Simulation summary

According to r2SCAN+U and HSE06, monoclinic SrCaCrNbO$_{6}$ (space group Pc) has a largest shear thickness coupling k2 of 0.4 %, a largest clamped film e31f of 0.45 C/m² and a largest harvesting figure of 1.0 GPa.
According to r2SCAN+rVV10 and r2SCAN, tetragonal AgCd$_{2}$AlTe$_{4}$ (space group I$\bar{4}$2m) has a largest shear thickness coupling k2 of 1.1 %, a largest clamped film e31f of 0.15 C/m² and a largest harvesting figure of 0.3 GPa.
According to r2SCAN, cubic BiRhS (space group P2$_{1}$3) has a largest shear thickness coupling k2 of 0.2 %, a largest clamped film e31f of 0.21 C/m² and a largest harvesting figure of 0.2 GPa.
At the r2SCAN+U and HSE06 level, Ni2ScAsO6 (space group R3) shows a largest shear thickness coupling k2 of 4.5 %, a largest clamped film e31f of 0.60 C/m² and a largest harvesting figure of 3.1 GPa.